Calculated properties

r2SCAN predicts that a (100) film of Ti2MoAl3 (about 8 Å thick (on the ordered crystal's own axes)) has a density of electronic states g(E) within roughly 0.2 eV on either side of the Fermi level of 0.536 states/eV per atom.
MACE-MPA-0 (machine-learned potential) gives a Zn dopant on a Pt site in Pd3PtP (C2/m, monoclinic) (1 of 6 replaced) a substitutional energy of -0.2 eV.
SCAN+rVV10 gives InSbTe2 (R-3m) a computed band gap Eg of 0.0 eV.
rev-vdW-DF2 gives a two-dimensional (2D) nanosheet of Mo2WS6 (Cm, monoclinic) (N = 4 layers) (remark: doubtful) a conduction band minimum below the vacuum level of 4.6 eV.
r2SCAN+SOC gives a (10-10)-oriented Zn3CuAu2Sc3 surface (P-62m, hexagonal) (thickness t = 6.1 Å) a WF of 3.5 eV.
HSE03 predicts that a (110) film of Au2AgZn (about 10 Å thick) (remark: doubtful) has a density of electronic states g(E) within roughly 0.2 eV on either side of the Fermi level of 0.197 states/eV per atom.
HISS predicts that neutral antisite Mg on the Au sublattice (9-fold site) in Au4Mg6Sr (P-6m2, hexagonal) (33-atom simulation cell) has a density of electronic states g(E) within roughly 0.4 eV on either side of the Fermi level of 0.382 states/eV per atom.
PBEsol+DMFT predicts that V2Ni2SrO8 (R-3, rhombohedral) has a maximum PM-phase persistent d-shell moment of 1.818 μB and a maximum equal-time d-shell moment of 1.873 μB.